formula, system, theory, remark, "bulk stress σxx at the same strain (x along the 7.04 Å in-plane cell edge, tension positive) [GPa]", in-plane stress perpendicular to the 7.04 Å cell edge in the bulk crystal at the same strain (tensile positive) [GPa], magnitude of the in-plane shear component of the bulk stress tensor at the same strain (x along the 7.04 Å cell vector) [GPa], surface excess stress parallel to the cell edge of length 7.04 Å (positive values indicate tension) [N/m], tension-positive surface stress at right angles to the cell's 7.04 Å side [N/m], "absolute off-diagonal component of the surface stress tensor, with one axis along the 7.04 Å cell edge [N/m]"
a free-standing (111) film of 5 cation layers cut from monoclinic (P21/c) HfO2, "at -3% biaxial strain, bare", r2SCAN+rVV10, not checked against measurements, -14.22, -9.07, 2.47, 7.16, 1.49, 2.76